Computed values

compound	symmetry	case	theory	remark	substitutional energy [eV]
Sn2Si4C5Ge	Pm	Al substituting for Sn (4-fold site), 1 in 4	DFT (LDA)	doubtful: it includes the strain energy of another functional's geometry	-1.37
hexagonal ZrCl₃ (zirconium trichloride)	P6₃/mcm, No. 193	Sn substituting for Zr, substituted fraction x = 1/6	r²SCAN+D3(BJ)	-	2.68
monoclinic Ge3 S1 Se3 Sn1	Pm, No. 6	Bi substituting for Se (next to 2 Ge and 1 Sn), substituted fraction x = 1/12	r²SCAN+rVV10	doubtful: it includes the strain energy of another functional's geometry	1.87
rhombohedral ordered Ge₁.₅Si₁.₅N₄	R3, No. 146	Ga substituting for Si, substituted fraction x = 1/6	PET-OMat-S (machine-learned potential)	-	2.39
orthorhombic ordered Mg₀.₇₅Zn₀.₂₅O	Cmmm, No. 65	Al substituting for Zn, substituted fraction x = 1/4	DFT (PBE)	-	-0.97
trigonal Pt3 Se5 Te1	P3m1, No. 156	Al substituting for Pt (site 2 of 3), substituted fraction x = 1/12	rev-vdW-DF2	-	-1.32
trigonal Hf1 S3 Se1 Sn1	P3m1, No. 156	As substituting for Se, substituted fraction x = 1/4	PET-MAD-S 1.6+D3(BJ) (machine-learned potential)	-	2.26
trigonal C1 Cr1 N2 Ti2	P-3m1, No. 164	B substituting for C, substituted fraction x = 1/4	DFT (PBEsol)	-	1.00
trigonal C4 Mo1 Si3	P3m1, No. 156	Sb substituting for Si (site 3 of 3), substituted fraction x = 1/12	DFT (r2SCAN)	-	3.41
orthorhombic ordered Sn₀.₅Si₀.₅O₂	Cmmm, No. 65	N substituting for O (4-fold site), substituted fraction x = 1/16	PBE+D3	doubtful: it includes the strain energy of another functional's geometry	3.85
trigonal Hf1 Se4 Sn1	P-3m1, No. 164	vanadium substituting for Sn, substituted fraction x = 1/4	SevenNet-l3i5+D3(BJ) (machine-learned potential)	-	-0.62
PbFCl-type zirconium oxysulfide	-	Lu substituting for Zr, substituted fraction x = 1/8	DFT (LDA)	doubtful: it includes the strain energy of another functional's geometry	0.66
tetragonal As2 Li2 Mg3 S1	P4/mmm, No. 123	I substituting for S, substituted fraction x = 1/4	PBE+D3	doubtful: it includes the strain energy of another functional's geometry	1.70
hexagonal As1 K1 Mg1	P6₃mc, No. 186	Sb substituting for Mg, substituted fraction x = 1/8	MACE-MPA-0 (machine-learned potential)	-	0.62
Ag3Zn2	R-3m	Hg substituting for Zn, 1 in 14	DFT (PBE)	-	0.29
Na2Cd3S4	P-43m	Mg substituting for Na (site 2 of 2), 1 in 8	DFT (PBEsol)	-	0.03